caesium carbonate (Cs2CO3) (space group No. 14) by r²SCAN -> E_form -1.9 eV per atom [measured: formation enthalpy = -1139.7 kJ/mol (298 K)]
NaAg2Bi3S6 (space group No. 12) by r²SCAN shifted to the HSE06 gap -> long-wavelength index of refraction 3.40, electronic contribution to the dielectric constant 11.6, refractive index at 589 nm 4.23, optical anisotropy Δn in the long-wavelength limit 0.188, Δn(589 nm) 0.357, direct absorption onset at α = 1 μm⁻¹ 2.05 eV